Simulation summary

Formula	Symmetry	Functional	Hole mass (harmonic mean over directions) [m_e]
cubic AlN	F4̄3m	GLLB-SC	0.725